Simulation summary

GGA-PBEsol gives Pd5In (P4/mmm) a c-axis resistivity–mean free path product of 9.842 10⁻¹⁶ Ω m².
r²SCAN gives La2AgCd3 (P-6m2) a c-axis resistivity–mean free path product of 12.86 10⁻¹⁶ Ω m².
r²SCAN predicts that Ba2Cu3 (R-3m) has a c-axis resistivity–mean free path product of 19.58 10⁻¹⁶ Ω m².
r²SCAN gives Cu2Sn (P4/nmm) a c-axis resistivity–mean free path product of 9.587 10⁻¹⁶ Ω m².
GGA-PBEsol predicts that Sr3InO (Pm-3m) (+1% biaxial strain in the (001) plane) has a c-axis resistivity–mean free path product of 19.21 10⁻¹⁶ Ω m², a ΔE vs. the undeformed cell of 0.457 meV atom⁻¹ and a direction-averaged in-plane stress σip (positive for tension) of 0.326 GPa.
GGA-PBEsol gives Zr4Cu (I4/mmm) a c-axis resistivity–mean free path product of 26.58 10⁻¹⁶ Ω m², a Poisson's ratio (Hill) of 0.328, a longitudinal wave speed cL in a polycrystal of 4.801 km/s, a vt (polycrystal) of 2.429 km/s and a Debye temperature from elastic constants of 298.7 K.
r²SCAN gives ScNbGa (P4/nmm) a c-axis resistivity–mean free path product of 182.3 10⁻¹⁶ Ω m².
r2SCAN+D3(BJ) gives AlB2-type ScB2 (P6/mmm) a c-axis resistivity–mean free path product of 12.01 10⁻¹⁶ Ω m².
r²SCAN predicts that HfTa3P2 (I4mm) has a c-axis resistivity–mean free path product of 12.24 10⁻¹⁶ Ω m².
r²SCAN gives Nb2TiAu2 (I4/mmm) (fixed Nb2VAu2 cell) a c-axis resistivity–mean free path product of 19.52 10⁻¹⁶ Ω m².
r²SCAN predicts that CaYTiPt2 (I-4m2) has a c-axis resistivity–mean free path product of 16.73 10⁻¹⁶ Ω m².
r²SCAN predicts that LaIr3Pt2 (P6/mmm) (fixed LaIr3Ni2 cell) has a c-axis resistivity–mean free path product of 9.127 10⁻¹⁶ Ω m².
GGA-PBEsol gives TaNi3Al2 (P4/mmm) (fixed TaIr3Al2 cell) a c-axis resistivity–mean free path product of 10.06 10⁻¹⁶ Ω m².
r²SCAN predicts that Ba2P (I41/amd) has a c-axis resistivity–mean free path product of 55.41 10⁻¹⁶ Ω m².
BLYP gives body-centered cubic vanadium (ε_[111] = +1.5%, uniaxial) a c-axis resistivity–mean free path product of 3.408 10⁻¹⁶ Ω m², a ΔE vs. the undeformed cell of 0.229 meV atom⁻¹ and a σ_uniaxial (tensile > 0) of 0.420 GPa.
GGA-PBEsol predicts that Li4CuSi (P4/mmm) has a c-axis resistivity–mean free path product of 48.84 10⁻¹⁶ Ω m².